Computed values

Calculations on tetragonal Ba2RuNbO6 (P4/mmm, tetragonal) (+2.4% equibiaxial strain in (110)) with DFT-PBE yield a theoretical band gap Eg of 0.00 eV.
With HSE06@PBE, we obtain for trigonal Ba2SrSi6N2O12 (P3, trigonal) (P = 12 GPa) a theoretical band gap Eg of 6.76 eV.
Calculations on rhombohedral ordered Sn0.1Si0.4Ge0.5 (R3m, rhombohedral) with GFN1-xTB (tight binding) (remark: doubtful: so small a gap may close between the k-points) yield a theoretical band gap Eg of 0.08 eV.
Calculations on orthorhombic Ta3VSe10 (Amm2, orthorhombic) (P = 1 GPa) with DFT-PBEsol (remark: doubtful: the gap is so narrow that the bands may be crossed or inverted) yield a theoretical band gap Eg of 0.08 eV.
Calculations on monoclinic PtNiGeSi (P2_1, monoclinic) with SCAN yield a theoretical band gap Eg of 0.00 eV.
With DFT-PBE, we obtain for NaCl (P63/mmc) a theoretical band gap Eg of 4.84 eV. Measurements on NaCl (Fm-3m) find a band gap of 8.6 eV (298 K).
Calculations on hexagonal WReS2Se2 (P-6m2, hexagonal) (P = 6 GPa) with r2SCAN+rVV10 yield a theoretical band gap Eg of 0.00 eV.
Calculations on tetragonal InY2AlN4 (P-4m2, tetragonal) with HSE06@PBE yield a theoretical band gap Eg of 1.20 eV.